## CuZn3O3 (P21212)
r2SCAN results
net magnetization: 0.00 Bohr magnetons per atom

## CaTmMn2C2 (P-4m2)
r2SCAN results
mean atomic volume: 16.5 Å³/atom

## Cr3W2O10 (P42nm)
r2SCAN+U results
maximum local magnetic moment: 2.47 μB
volume magnetization μ_0M: 0.00 T
energy of the lowest non-ferromagnetic order relative to the ferromagnetic state: -4 meV per magnetic atom

## AlTi2N3 (P-3m1), no spin
r2SCAN results
crystallographic density D_x: 5.01 g/cm³
cohesive energy: 6.32 eV/atom
electronic DOS g(E_F): 0.269 per eV per atom

## Li2Hf2IrPtAlSn (R3m)
r2SCAN results
net magnetization: 0.00 Bohr magnetons per atom

## CoCrZrO5 (Cc)
r2SCAN+U results
mean atomic volume: 11.0 Å³/atom

## SrCrC2 (P63/mmc)
PBEsol results
maximum local magnetic moment: 0.63 μB
volume magnetization μ_0M: 0.00 T
magnitude of the spin polarisation of the Fermi-level density of states: 0.00 %
energy of the lowest non-ferromagnetic order relative to the ferromagnetic state: -12 meV per magnetic atom

## TbRuO4 (P21/c)
HSE06 results
remark: 4f levels left out
calculated electronic band gap: 1.91 eV

## YNiZn4 (P-6m2)
r2SCAN results
compression modulus: 105 GPa

## Co3RhSi2 (P21/m)
r2SCAN results
net magnetization: 0.54 Bohr magnetons per atom

## YAl3O6 (C2/c)
r2SCAN results
mean atomic volume: 10.7 Å³/atom

## 1T-ZrTe2 (P-3m1)
r2SCAN+rVV10 results
rigidity modulus: 20 GPa
E-modulus: 49 GPa

## Ti3AlP4 (P63/mmc)
r2SCAN+rVV10 results
mean atomic volume: 15.6 Å³/atom

## Co3Ag3Sb4 (Pm)
r2SCAN+rVV10 results
remark: the magnetic order is undecided
net magnetization: 0.00 Bohr magnetons per atom

## CaLa3Mn2TiNbO12 (P21)
r2SCAN+U results
mean atomic volume: 12.8 Å³/atom

## CdNiO2 (R-3m), (10-14) face
r2SCAN+U results
specific surface energy: 0.84 J/m²